Calculations on InPb3 (Pm-3m) with anisotropic Eliashberg theory in PBEsol, with spin-orbit coupling yield a superconducting temperature by anisotropic Eliashberg theory, with spin-orbit coupling of 7.8 K.
With anisotropic Eliashberg theory in PBEsol, with spin-orbit coupling, we obtain for Tc2OsC (P-6m2) a superconducting temperature by anisotropic Eliashberg theory, with spin-orbit coupling of 0.4 K.
Calculations on TaNb (Pm-3m) with anisotropic Eliashberg theory in PBEsol, with spin-orbit coupling yield a superconducting temperature by anisotropic Eliashberg theory, with spin-orbit coupling of 10.9 K.
Calculations on BaLa3Bi4 (Pm-3m) with anisotropic Eliashberg theory in PBEsol, with spin-orbit coupling yield a superconducting temperature by anisotropic Eliashberg theory, with spin-orbit coupling of 0.0 K.
With anisotropic Eliashberg theory in PBEsol, with spin-orbit coupling, we obtain for L12 Pt3Pb a superconducting temperature by anisotropic Eliashberg theory, with spin-orbit coupling of 0.0 K.
With anisotropic Eliashberg theory in PBEsol, with spin-orbit coupling, we obtain for PbNbS2 (P-6m2) a superconducting temperature by anisotropic Eliashberg theory, with spin-orbit coupling of 0.9 K.